Simulation summary

crystal, symmetry, theory, modulus of rigidity (Hill average) [GPa], Hill-averaged Young's modulus [GPa], C11 [GPa], C12 [GPa], C13 [GPa], C33 [GPa]
MgIn2GeO6, P-6m2, MACE-MPA-0 (machine-learned potential), 47.80, 128.6, 211.2, 145.5, 100.4, 164.9